r2SCAN+rVV10 run on tetragonal (P42/nmc) HfO2 with Al on 3.12% of the cation sites and H on 1.56% of the anion sites, stress-free, one quasi-random Hf31AlO63H cell (remark: the tetragonal cell is distorted, and is tetragonal only on average) finished: effective coordination number of H = 2.1, mean bond length of H = 2.063 Å